Q: What does HSE12s+SOC give for Zr₂Pt₃Al in R3̄m, rhombohedral?
A: The calculated band gap is 0.00 eV.

Q: What does DFT-PBEsol give for GeS₂ (germanium disulphide) in P2₁, monoclinic?
A: The calculated band gap is 1.69 eV.
Experiment gives GeS2 (phase not stated) a band gap of 3.4 eV.

Q: What does DFT (LDA) give for LaZn₂P₂ in I4/mmm, tetragonal?
A: The calculated band gap is 0.00 eV.

Task: estimate the WC result for In3Al2P4N in R3m.
Answer: calculated band gap 0.00 eV

Q: What does DFT (LDA) give for CdHfO₃ (cadmium hafnate) in R3̄, rhombohedral?
A: The calculated band gap is 2.91 eV.

Task: estimate the DFT-HSE06 result for NiCu₂Pt in P4/mmm, tetragonal.
Answer: calculated band gap 0.00 eV

Q: What does HSE06+D3(BJ) give for SrCaBi4O8 in Cm (+1.2% biaxial strain in the (100) plane)?
A: The calculated band gap is 3.72 eV.

Q: What does AM05 give for ScPtCu in I4mm, tetragonal?
A: The calculated band gap is 0.00 eV.